DFT results

Crystal; Space group; Theory; Formation energy [eV per atom]
K2CaCrCl6; P-1; r²SCAN+rVV10; -2.2
Bi2 Cl3 Sc1 Te3; R-3; r²SCAN+rVV10; -1.2